compound  symmetry  case  functional  result
orthorhombic TiFe14Al  Cmmm  -  r2SCAN  density ρ 7.40 g/cm^3; energy above the convex hull of competing phases 16 meV/atom; crystal binding energy relative to isolated atoms 4.68 eV/atom; DOS at the Fermi level 0.53 per eV per atom
monoclinic trisodium borate  P21/c  -  r2SCAN  density ρ 2.54 g/cm^3; energy above the convex hull of competing phases -73 meV/atom; crystal binding energy relative to isolated atoms 4.70 eV/atom
hexagonal RbTi3Bi5  P6/mmm  without spin polarization  r2SCAN+rVV10  density ρ 7.96 g/cm^3; crystal binding energy relative to isolated atoms 3.51 eV/atom; DOS at the Fermi level 0.504 per eV per atom
Tb11Au4In9  Cmmm  -  r2SCAN  density ρ 9.79 g/cm^3; energy above the convex hull of competing phases -2 meV/atom; DOS at the Fermi level 0.56 per eV per atom